With DFT (r2SCAN), we obtain for cubic scandium phosphate in F-43m a density of 1.79 g/cm³, an energy above competing phases of 154 meV/atom and a cohesive energy of 6.14 eV/atom. In experiments on ScPO4 (tetragonal, I41/amd), the density is 3.7 g/cm³.

Calculations on hexagonal Eu2AgAuSb2 in P-6m2 with DFT (r2SCAN) yield a formation energy of -0.92 eV/atom.

With DFT (PBE), we obtain for K2LiInSb2 in P-4m2 a formation energy of -0.51 eV/atom.

With DFT (r2SCAN), we obtain for tetragonal AcCrAsF in P4/nmm a density of 7.78 g/cm³, an energy above competing phases of 40 meV/atom, a cohesive energy of 4.84 eV/atom and a states at Fermi level of 0.06 per eV per atom.

Calculations on monoclinic Li2Ti3O6 in C2 with DFT (r2SCAN) yield a volume of 9.4 Å³/atom.

Calculations on orthorhombic KHClF in Ima2 with hybrid DFT (HSE06) yield a calculated band gap of 6.53 eV.

With DFT (r2SCAN), we obtain for rhombohedral La2Rh3Si in R-3m (no spin) a formation energy of -0.92 eV/atom.

With DFT (r2SCAN), we obtain for orthorhombic Y4Rh4Si7 in Cmcm a volume of 17.7 Å³/atom.

With DFT (r2SCAN), we obtain for orthorhombic RhSiP in Pmn21 a density of 5.99 g/cm³, an energy above competing phases of 123 meV/atom, a cohesive energy of 5.07 eV/atom and a states at Fermi level of 0.18 per eV per atom.

With r²SCAN+rVV10, we obtain for NbTe2 in R-3m a formation energy of -0.54 eV/atom.

With r²SCAN fit to orders, mean field, we obtain for cubic CdZnCr4Se8 in F-43m a mean-field Curie temperature by the fit to orders of 247 K.

Calculations on orthorhombic LiYS2 in P212121 with hybrid DFT (HSE06) yield a calculated band gap of 3.21 eV.

Calculations on monoclinic Li4CoFe3O8 in Pm with r²SCAN+U yield a density of 3.64 g/cm³ and an energy above competing phases of 50 meV/atom.

Calculations on monoclinic Be3HCl5 in Cc with r²SCAN+rVV10 yield a formation energy of -1.42 eV/atom.

Calculations on orthorhombic LiFeSe2 in Pna21 with hybrid DFT (HSE06) yield a calculated least direct gap of 2.20 eV and a density of 3.90 g/cm³.

With DFT (r2SCAN), we obtain for Ti3TaC2N2 in R-3m a bulk modulus of 295 GPa.